First-principles data

At the r2SCAN ΔSCF level, a Zn atom (neighbours O at 1.97, 2.05, 2.12 and 2.15 Å; H at 1.70 Å; nearest metal Ga at 2.87 Å; 1.7 Å from the defect) at interstitial H (charge -1; as H on metal; nearest metals Zn at 1.7 Å, Ga at 1.9 Å, In at 3.0 Å, In at 3.3 Å and Zn at 3.4 Å) in amorphous-phase InGaZnO4 (remark: not checked against measurements; a learned potential made the glass; usually not the lowest form at this charge; without the cell's charged background, about 0.2 eV higher per unit of positive charge) shows a core-level Zn 2p binding-energy shift (relative to its element's mean in the defect-free film) of -0.39 eV.